Computed values

monoclinic Te2Zr [C2/m, #12] / DFT-PBEsol / density of states within about 0.4 eV of the Fermi energy 0.348 states/eV per atom / direction-averaged ωp 3.175 eV / product of resistivity and electron mean free path, averaged over directions 28.19 10⁻¹⁶ Ω m²